Calculated properties

a 6-atom Nb cluster on monolayer MoSe2 (lowest heaped or upright form) was studied in r2SCAN+rVV10, where its shortest Nb-Nb internuclear distance in the cluster equals 2.57 Å, its distance to the nearest surface Se atom equals 2.54 Å, its overall charge state of the cluster from Bader charge analysis equals 1.89 e, its μ_spin(cluster), Hirshfeld equals 1.8 μ_B and its adhesion energy of the cluster to the support, without cluster relaxation energy (positive = attractive) equals 6.50 eV.
Within r2SCAN+rVV10, 5-atom Nb cluster on the Ag(111) surface (energetically best mounded or standing shape) is found to have a shortest Nb-Nb internuclear distance in the cluster of 2.51 Å, a distance to the nearest surface Ag atom of 2.84 Å, an overall charge state of the cluster from Bader charge analysis of 1.41 e, a μ_spin(cluster), Hirshfeld of 0.1 μ_B and an adhesion energy of the cluster to the support, without cluster relaxation energy (positive = attractive) of 7.40 eV.